DFT results

DFT-LDA gives Au₃Zn [Pm3̄m] (remark: doubtful) a mean Fermi speed of 10.27 10⁵ m/s.
GGA-PBEsol gives MgZr₃ [I4/mmm] (+1.5% (001) biaxial strain, out-of-plane dimension fixed) (remark: doubtful) a mean Fermi speed of 2.473 10⁵ m/s.
DFT-LDA predicts that HfNi₃ [Pm3̄m] (in the unit cell of HfIr₃) has a mean Fermi speed of 1.512 10⁵ m/s and a largest local spin magnetic moment μ_spin of 0.000 Bohr magnetons.
mBEEF predicts that MoInZn₂ [P4/mmm] (remark: doubtful) has a mean Fermi speed of 6.075 10⁵ m/s.